DFT results

When an atomically thin sheet of monoclinic ScClI2 [No. 12] (1L) is calculated with HISS, the computed band gap is 3.9 eV.
We ran GGA-PBEsol on As_{Al} in tetragonal MnFe2Al [No. 139] (1-in-8 replacement) and found that its lattice constant a is 3.955 Å, its lattice constant c is 5.619 Å, its mean distance from the doped site to its 8 nearest neighbours is 2.384 Å and its change in volume per atom is 0.344 %.